## C7H6O4N3S2Cl (P1)
r²SCAN+rVV10 results
average Bader volume per C atom: 9.7 Å³
average Bader volume per H atom: 4.2 Å³
average Bader volume per O atom: 17.6 Å³
average Bader volume per N atom: 15.7 Å³
average Bader volume per S atom: 5.5 Å³
average Bader volume per Cl atom: 29.2 Å³

## tetragonal Hf4 Rh1 Zn3 (P4/mmm)
r2SCAN meta-GGA results
cell volume per atom: 18 A^3/atom

## monoclinic Br8 Np1 Pb1 Rb2 (P2/m)
r²SCAN+U results
energy above hull (E_hull): 78 meV atom⁻¹
ρ_calc: 4.18 g cm⁻³

## tetragonal Cr1 Pt6 W1 (P4/mmm)
r2SCAN meta-GGA results
stiffness matrix element C11: 349 GPa
stiffness matrix element C12: 208 GPa
stiffness matrix element C13: 212 GPa
stiffness matrix element C33: 348 GPa
stiffness matrix element C44: 132 GPa
stiffness matrix element C66: 141 GPa

## tetragonal Fe1 Ni3 Zn2 (P4/mmm)
r2SCAN meta-GGA results
average Bader charge of Fe: 0.40 e
average Bader charge of Ni: -0.27 e
average Bader charge of Zn: 0.21 e

## hexagonal H7 Mg3 Re1 (P63/mmc)
r2SCAN meta-GGA results
per-atom electron population of the occupied Re(5d) states: 7.1
VBM-referenced center of mass of the occupied Re 5d partial DOS: -1.51 eV
per-atom electron population of the occupied H(1s) states: 1.4
VBM-referenced center of mass of the occupied H 1s partial DOS: -4.06 eV

## hexagonal Ni2 Sc1 Zn3 (P6/mmm)
r2SCAN meta-GGA results
computed electronic band gap: 0.0 eV

## monoclinic Ag2 Mg2 Zn1 (C2/m)
r2SCAN meta-GGA results
ΔH_f: -0.1 eV atom⁻¹

## rhombohedral Nb2 Se2 Te4 W1 (R3m)
r²SCAN+rVV10 results
saturation magnetic polarisation J_s: 0.00 T
spin polarization of the density of states at the Fermi level: 1 %

## triclinic Cl8 Cu2 Pu1 (P-1)
r²SCAN+U+rVV10 results
magnetic moment on the copper atom: -0.57 μB
magnetic moment on the plutonium atom: 3.80 μB

## monoclinic Ga4 Mg4 Zn3 (P2/m)
r2SCAN meta-GGA results
g(E_F): 0.27 per eV per atom

## orthorhombic Ga1 In1 P2 S8 (P222)
r²SCAN+rVV10 results
b-axis hole mass m_h,b: 1.3 m_0
hole effective mass along c: 1.7 m_0
effective mass of holes in the a direction: 2.2 m_0

## monoclinic Ag1 Sb1 Se3 Sr1 (P21/m)
r²SCAN+rVV10 results
conduction-band effective mass: 0.28 m_0

## monoclinic Cd1 F6 K2 Na1 (P21/c)
r2SCAN meta-GGA results
saturation magnetic polarisation J_s: 0.074 T
spin polarization of the density of states at the Fermi level: -100 %

## orthorhombic F4 O1 Ra1 V1 (Fdd2)
r²SCAN+U results
computed electronic band gap: 2.3 eV

## tetragonal Ba1 Ni1 Sr3 (I4mm)
r²SCAN+rVV10 results
Ba 5d PDOS at E_F (states/eV/Ba atom): 0.77
Sr 4d PDOS at E_F (states/eV/Sr atom): 0.52
Ni 3d PDOS at E_F (states/eV/Ni atom): 0.14